CdS (P6<sub>3</sub>mc), (0001) intrinsic stacking fault with ...ABABCBCB... stacking, in-plane biaxial strain of −2% (negative = compressive)
functional: LDA on r2SCAN geometries
remark: not checked against measurements
planar fault energy: 1.6 mJ/m²

InP (F-43m), intrinsic SF on (111), short supercell
functional: r2SCAN
remark: this method missed its lab check on alloys
planar fault energy: 19.2 mJ/m²

BAs (F-43m), (111) coherent twin boundary, rotational twin, ε<sub>zz</sub> = +3% (z normal to the twin plane), with the work term at that fixed stress included
functional: r2SCAN
remark: not checked against measurements
planar fault energy: -1.4 mJ/m²

Ru (Fm-3m), (111) coherent twin boundary, 2% biaxial tensile strain in the plane
functional: PBEsol on r2SCAN geometries
remark: not checked against measurements
planar fault energy: -318 mJ/m²

GaP (P6<sub>3</sub>mc), prismatic SF lying in the (11-20) plane, 1/2[1-101] translation across the fault plane
functional: HSE06 on r2SCAN geometries
remark: not checked against measurements
planar fault energy: 523 mJ/m²

SiC (P6<sub>3</sub>mc), (4,2) stacking fault on (0001), 4H polytype, stacking in Zhdanov notation, counted towards the silicon face
functional: LDA on r2SCAN geometries
remark: not checked against measurements
planar fault energy: 7.4 mJ/m²

Cd (P6<sub>3</sub>/mmc), (10-11) coherent twin boundary, translated along the interface relative to the ideal geometry
functional: LDA on r2SCAN geometries
remark: not checked against measurements; the crystal is soft or unstable, so it depends on the cell's height
planar fault energy: 122 mJ/m²

I2 stacking fault on (0001) in a random wurtzite Zn0.917Mg0.083O alloy, solute atoms not allowed to segregate
functional: HSE06 on r2SCAN geometries
remark: the same calculation in r2SCAN missed its lab check
fault energy γ: 90.0 mJ/m²